DFT results

Ag<sub>2</sub>ZnSiO<sub>4</sub> (I-4, tetragonal) was studied in r2SCAN+D3(BJ) (remark: doubtful: it includes the strain energy of another functional's geometry), where its formation energy per atom equals -1.64 eV atom⁻¹. BaCaLa<sub>2</sub>Ir (P4/mmm, tetragonal) was studied in LAK, where its density of states N(E) averaged over approximately E<sub>F</sub> ± 0.2 eV equals 0.686 states/eV per atom.